First-principles data

rhombohedral InBP₂ in R3m, Zn(In), 14.3% Zn | PBE+D3(BJ) | mean density of states in a window of roughly ±0.4 eV centred on EF: 0.121 states/eV per atom
LaSO in Cmce, (110) surface, 8.1 Å film | DFT-PBE | mean nearest-neighbour distance: 2.212 Å | vertical distance between the film's topmost and bottommost nuclei: 7.146 Å | min. internuclear distance: 2.114 Å